First-principles data

At the DFT (PBEsol) level, CV (Cmcm) (in the unit cell of VB) shows a lowest q = 0 optical phonon frequency ν$_{opt}$ (minus sign if imaginary) of -107.1 cm-1.

At the r2SCAN meta-GGA level, InAl5P3Sb3 (P3m1) shows a lowest q = 0 optical phonon frequency ν$_{opt}$ (minus sign if imaginary) of 31.49 cm-1, an orientation-averaged phonon thermal conductivity at 300 K of 17.10 W/mK, an in-plane (⊥ c) lattice thermal conductivity at 300 K of 21.99 W/mK and an average lattice thermal conductivity of the isotopically pure crystal at 300 K of 17.34 W/mK.

At the PET-MAD-S 1.6 (machine-learned potential) level, AsNb (I4$_1$md) (+5.4% shear, axes [100] and [001]) shows a lowest q = 0 optical phonon frequency ν$_{opt}$ (minus sign if imaginary) of 146.4 cm-1.

According to DFT (PBEsol), Al$_2$LaNi (Cmcm) has a lowest q = 0 optical phonon frequency ν$_{opt}$ (minus sign if imaginary) of 83.37 cm-1, an electron-phonon interaction constant lambda of 0.393 and an electron mean free path at 300 K of 5.982 nm.

According to DFT (PBEsol), Br$_2$K (C2/m) (+4.5% biaxial strain parallel to (100)) has a lowest q = 0 optical phonon frequency ν$_{opt}$ (minus sign if imaginary) of 26.79 cm-1.

According to rVV10, Hf2SSeTe2 (Pm) has a lowest q = 0 optical phonon frequency ν$_{opt}$ (minus sign if imaginary) of 52.08 cm-1.

According to MACE-MPA-0 (machine-learned potential), AlAs$_3$In$_3$Sb (R3m) has a lowest q = 0 optical phonon frequency ν$_{opt}$ (minus sign if imaginary) of 32.67 cm-1.

At the PET-MAD-S 1.6 (machine-learned potential) level, AsCa$_2$ClS$_2$Sr$_2$ (Imm2) shows a lowest q = 0 optical phonon frequency ν$_{opt}$ (minus sign if imaginary) of 85.35 cm-1.

At the MACE-MPA-0 (machine-learned potential) level, Ge$_3$O$_8$Si (P$\bar{4}$) (+1.2% biaxial strain parallel to (001)) shows a lowest q = 0 optical phonon frequency ν$_{opt}$ (minus sign if imaginary) of 37.24 cm-1.

According to PET-MAD-S 1.6 (machine-learned potential), CaSn$_4$ (I4/mmm) has a lowest q = 0 optical phonon frequency ν$_{opt}$ (minus sign if imaginary) of -33.25 cm-1.

According to MEAM (force field), hcp Ir (+3.6% biaxial strain parallel to (11$\bar{2}$0)) has a lowest q = 0 optical phonon frequency ν$_{opt}$ (minus sign if imaginary) of 128.1 cm-1.

At the HSE06 hybrid DFT level, Al$_4$NiSi (P4/mmm) shows a lowest q = 0 optical phonon frequency ν$_{opt}$ (minus sign if imaginary) of 173.9 cm-1.

At the MACE-MPA-0 (machine-learned potential) level, Ge$_4$Ni$_2$TiZr (P4mm) (15 GPa) shows a lowest q = 0 optical phonon frequency ν$_{opt}$ (minus sign if imaginary) of 103.0 cm-1.

According to r2SCAN meta-GGA, MgO (P4$_2$/mnm) has a lowest q = 0 optical phonon frequency ν$_{opt}$ (minus sign if imaginary) of 108.9 cm-1.

At the r2SCAN meta-GGA level, O$_7$Si$_2$SrZr (C2) shows a lowest q = 0 optical phonon frequency ν$_{opt}$ (minus sign if imaginary) of 56.54 cm-1, an orientationally averaged electronic relative permittivity ε$_r$,∞ of 3.188 and a direction-averaged n(0) of 1.786.

At the DFT (PBEsol) level, Cd$_3$S$_4$TeZn$_2$ (R3m) shows a lowest q = 0 optical phonon frequency ν$_{opt}$ (minus sign if imaginary) of 28.02 cm-1, an orientation-averaged phonon thermal conductivity at 300 K of 6.998 W/mK, an in-plane (⊥ c) lattice thermal conductivity at 300 K of 8.039 W/mK and an average lattice thermal conductivity of the isotopically pure crystal at 300 K of 7.213 W/mK.